DFT results

1. GeSe in non-crystalline form, reaction Ge-Se + HF → Ge-F + H-Se of one molecule with one Ge-Se bond, at one 2.37 Å bond picked for a low transition state, with the attacked Ge bonded to 2 Se and 2 Ge, and the leaving Se to 2 Ge at an angle of 113° to the bond: rev-vdW-DF2 on r2SCAN+rVV10 geometries (remark: not checked against measurements; a learned potential made the glass) ΔE(free molecule + empty glass → pre-reaction complex) -0.34 eV
2. Hf2Si2O5N2 in non-crystalline form, reaction Si-O + H2 → Si-H + H-O of one molecule with one Si-O bond, at one 1.59 Å bond picked as typical, with the attacked Si bonded to 2 O and 2 N, and the leaving O to 1 Si and 1 Hf at an angle of 171° to the bond: rev-vdW-DF2 on r2SCAN+rVV10 geometries (remark: not checked against measurements; a learned potential made the glass; the search is unsure in glasses with a metal) ΔE(free molecule + empty glass → pre-reaction complex) -0.25 eV
3. phosphosilicate glass (PSG) with P:Si = 1:8 (Si32P4O74 model), reaction Si-O + H2S → Si-SH + H-O of one molecule with one Si-O bond, at one 1.61 Å bond picked as typical, with the attacked Si bonded to 4 O, and the leaving O to 2 Si at an angle of 158° to the bond: r2SCAN on r2SCAN+rVV10 geometries (remark: not checked against measurements; the glass is a bond-switching model) ΔE(free molecule + empty glass → pre-reaction complex) 0.12 eV
4. InGaZnO4 in non-crystalline form, reaction In-O + NH3 → In-NH2 + H-O of one molecule with one In-O bond, at one 2.13 Å bond picked as typical, with the attacked In bonded to 5 O, and the leaving O to 1 Ga, 2 Zn and 1 In at angles of 110°, 114° and 116° to the bond: r2SCAN+rVV10 (remark: not checked against measurements; a learned potential made the glass; other bonds change too; the search is unsure in glasses with a metal) ΔE(free molecule + empty glass → pre-reaction complex) -0.12 eV